When Cd6Te5Se [I222] is calculated with LDA (remark: doubtful: it includes the strain energy of another functional's geometry), the mixing enthalpy with respect to P3121 CdTe and P3121 CdSe is 5.206 meV per atom.